La2MgAg3Al4 [P-4m2] by r2SCAN meta-GGA (remark: metallic, and in good metals electrons carry most of the heat) -> bulk over shear modulus 2.08, longitudinal sound speed 4.69 km/s, transverse sound speed 2.54 km/s, mean sound speed 2.83 km/s, Debye temperature 301 K, minimum lattice thermal conductivity 0.69 W/(m K)
RhNi$_9$V$_2$ [P4/mmm, tetragonal] by r2SCAN meta-GGA -> field gradient Vzz (V) -0.28 ×10²¹ V/m², field gradient's asymmetry (V) 0.09, quadrupole coupling size (V) 0.350 MHz, highest NQR line (V) 0.075 MHz, field gradient Vzz (Rh) -3.21 ×10²¹ V/m², field gradient's asymmetry (Rh) 0.07
MoW$_3$Cu$_4$O$_{16}$ [P1, triclinic] by r2SCAN meta-GGA -> hole mass (at 17° from [01−1]) 4.2 m_e, hole mass (at 19° from [1−1−1]) 8.3 m_e, hole mass (at 25° from the normal to the bc plane) 22 m_e
CoPd6Au [P4/mmm] by r2SCAN meta-GGA -> interband ε2 (0.5 eV) 72, interband ε2 (0.75 eV) 40, interband ε2 (1 eV) 39, interband ε2 (1.25 eV) 42, interband ε2 (1.5 eV) 32, interband ε2 (2 eV) 19